Calculations on In2Ga4ScAlO12 [P1] with r²SCAN (remark: doubtful: it includes the strain energy of another functional's geometry) yield an energy of mixing from InGa2AlO6 and InGa2ScO6 in the Cm structure of 1.491 meV/atom.
Calculations on a gallium dopant on an indium site (GaIn) (site 2 of 4) in In7As4Sb3 [P1] (1 out of 14) with r²SCAN yield a lattice constant a of 6.276 Å, a lattice constant b of 7.666 Å, a lattice constant c of 9.921 Å, a mean distance from the doped site to its 4 nearest neighbours of 2.551 Å and a change in volume per atom of -1.563 %.
Calculations on a neutral Cl vacancy (site 1 of 2) in Na5Cl4Br [R-3m] (30-atom cell) with LDA (remark: doubtful: the moment doesn't fit the electron count, so bands are partly filled on this k-mesh) yield a net spin moment of the cell of 0.778 μB and a largest spin moment on one atom of 0.133 μB.
With MACE-MPA-0 (machine-learned potential), we obtain for the tantalum vanadium carbide TaVC [P3m1] (remark: without LO-TO splitting) a highest zone-center phonon frequency of 537 cm-1.
With r2SCAN+rVV10, we obtain for a free-standing 2D crystal of TiAsCl [P3m1] (1L) a calculated band gap of 1.06 eV.
With PBE+D3(BJ), we obtain for a sheet of Sb2Se3 [Pnma] (1 layer) a mean distance to the nearest neighbour of 2.719 Å, a height between the outermost atoms of 6.298 Å, a lattice constant a of 3.992 Å and a lattice constant b of 9.645 Å.
Calculations on the (11-20) facet of PbCdSeTe [R3m] (4.4-Å-thick slab) with HSE06@PBE yield an electron affinity of 2.98 eV.
Calculations on the platinum nickel germanide PtNiGe2 [P21/m] with GGA-PBEsol yield a shortest distance between two atoms of 2.327 Å.